Simulation summary

| compound | space group | case | theory | conduction-band effective mass [m_0] |
|---|---|---|---|---|
| NaYbSe2 | P63/mmc | - | r2SCAN-L | 0.55 |
| Mg4SSe3 | I-42m | - | PBEsol | 0.20 |
| YSF | C2/m | - | r²SCAN | 0.82 |
| ordered LiLuPdSi0.5Ge0.5 | R3m | superlattice with 1/1 periodicity | PBEsol | 0.38 |